Computed values

Cu3CoPt2Ni2 (space group Pmmm); PET-OMat-S (machine-learned potential); heat of formation: -0.04 eV atom⁻¹
Zn4N (space group Pm-3m); r2SCAN meta-GGA; heat of formation: 0.37 eV atom⁻¹
tetragonal CuTi₂Hf (space group P4/mmm); DFT (PBEsol); heat of formation: -0.04 eV atom⁻¹
tetragonal Co₄Ta (space group I4/m); MACE-MPA-0 (machine-learned potential) (remark: doubtful: it relaxed to a cell whose proportions differ from the given one's by over 8%); heat of formation: -0.07 eV atom⁻¹